First-principles data

## rutile titanium dioxide, vanadium incorporated on the Ti sublattice, 1 in 8
PBEsol results
remark: doubtful
total spin magnetic moment of the cell: 1 μB

## InAlS3 (space group No. 148), point defect Cl(S), 1 in 18
PBEsol results
remark: doubtful: the moment doesn't fit the electron count, so bands are partly filled on this k-mesh
total spin magnetic moment of the cell: 0.876 μB
largest local spin magnetic moment μ_spin: 0.212 μB

## MgCdSn2O6 (space group R3), Al substituting for Sn (site 2 of 2), 25% Al
PBE results
total spin magnetic moment of the cell: 1 μB
largest local spin magnetic moment μ_spin: 0.145 μB

## Ga3AlP3As (space group P3m1), neutral Al vacancy, 32-atom cell
r²SCAN results
remark: doubtful: the moment doesn't fit the electron count, so bands are partly filled on this k-mesh
total spin magnetic moment of the cell: 1.556 μB
largest local spin magnetic moment μ_spin: 0.199 μB

## LaYAuCuO4 (space group P-6m2), Mn substituting for Cu, 1 in 6
PBEsol results
total spin magnetic moment of the cell: 4 μB

## Cu2ZnSnS4 (space group I-4), neutral Zn vacancy, 32-atom cell
PBE results
remark: doubtful
total spin magnetic moment of the cell: 0.476 μB
largest local spin magnetic moment μ_spin: 0.038 μB

## beta-cobalt aluminide, neutral point defect V(Co), 32-atom cell
PBE results
remark: doubtful
total spin magnetic moment of the cell: 0.820 μB

## wurtzite magnesium telluride (space group No. 186), neutral point defect V(Mg), under -0.5% of biaxial strain in the (0001) plane, 36-atom cell
r²SCAN results
total spin magnetic moment of the cell: 2 μB
largest local spin magnetic moment μ_spin: 0.226 μB

## InAl2N3 (space group No. 186), point defect C(N) (next to 1 Al and 3 In), 1 in 18
PBEsol results
remark: doubtful
total spin magnetic moment of the cell: 0.119 μB
largest local spin magnetic moment μ_spin: 0.031 μB

## SnSiO4 (space group C2221), P substituting for O (site 1 of 2), 12.5% P
r2SCAN+rVV10 results
total spin magnetic moment of the cell: 1 μB
largest local spin magnetic moment μ_spin: 0.381 μB

## α-Si3N4 (space group P31c), S substituting for N (site 4 of 4), 1 in 16
PBEsol results
remark: doubtful: the moment doesn't fit the electron count, so bands are partly filled on this k-mesh
total spin magnetic moment of the cell: 0.753 μB
largest local spin magnetic moment μ_spin: 0.043 μB

## Zr2GeSiO8 (space group Cmm2), neutral Zr vacancy (site 2 of 2), 24-atom cell
PBE+rVV10L results
total spin magnetic moment of the cell: 3.91 μB
largest local spin magnetic moment μ_spin: 0.466 μB

## PbSbO2Cl (space group Cmcm), Cu substituting for Pb, 1 in 6
PBE results
total spin magnetic moment of the cell: 1 μB
largest local spin magnetic moment μ_spin: 0.576 μB

## SnGe3Si2N8 (space group Pm), Al substituting for Si (site 1 of 2), 1 in 4
PBE results
remark: doubtful: the moment doesn't fit the electron count, so bands are partly filled on this k-mesh
total spin magnetic moment of the cell: 0.682 μB
largest local spin magnetic moment μ_spin: 0.167 μB

## iron antimonate (FeSbO4) (space group No. 65), neutral point defect V(Sb), 24-atom cell
r²SCAN results
total spin magnetic moment of the cell: 1 μB
largest local spin magnetic moment μ_spin: 3.124 μB

## ilmenite nickel(II) titanate, point defect Al(Ni), 1 in 8
r²SCAN results
total spin magnetic moment of the cell: 13 μB
largest local spin magnetic moment μ_spin: 1.586 μB

## ordered Mg0.5Zn0.5F2 (space group No. 65), neutral point defect V(Zn), under -2% of biaxial strain in the (001) plane ({001} on the underlying tetragonal axes), 24-atom cell
PBE results
total spin magnetic moment of the cell: 2 μB
largest local spin magnetic moment μ_spin: 0.300 μB

## SrBi2O6 (space group No. 162), point defect N(O), 1 in 18
AM05 results
total spin magnetic moment of the cell: 1 μB
largest local spin magnetic moment μ_spin: 0.783 μB

## ordered AlSe0.5S0.5 (space group No. 187), point defect Br(Se), 1 in 8
PBE results
remark: doubtful: the moment doesn't fit the electron count, so bands are partly filled on this k-mesh
total spin magnetic moment of the cell: 0.864 μB
largest local spin magnetic moment μ_spin: 0.042 μB

## triclinic potassium iodate, point defect Si(I) (site 4 of 4), 12.5% Si
PBEsol results
remark: doubtful: the moment doesn't fit the electron count, so bands are partly filled on this k-mesh
total spin magnetic moment of the cell: 0.746 μB
largest local spin magnetic moment μ_spin: 0.134 μB

## gallium selenide (GaSe), point defect Si(Ga) in a sheet, 1 in 18
PBEsol+D3 results
remark: doubtful
total spin magnetic moment of the cell: 0.396 μB
largest local spin magnetic moment μ_spin: 0.018 μB

## ordered AlAs0.75Sb0.25 (space group No. 8), neutral point defect V(Al) (site 2 of 4), under +1.2% of biaxial strain in the (10-10) plane (on the ordered crystal's own axes), 32-atom cell
PBEsol results
remark: doubtful: the moment doesn't fit the electron count, so bands are partly filled on this k-mesh
total spin magnetic moment of the cell: 0.801 μB
largest local spin magnetic moment μ_spin: 0.152 μB

## Mn2Co4TlGa (space group No. 166), point defect Fe(Mn), 1 in 8
PBE results
total spin magnetic moment of the cell: 35.81 μB
largest local spin magnetic moment μ_spin: 2.832 μB

## GaB2As3 (space group P3m1), Si substituting for B (site 1 of 2), 1 in 8
PBEsol results
remark: doubtful
total spin magnetic moment of the cell: 0.394 μB
largest local spin magnetic moment μ_spin: 0.019 μB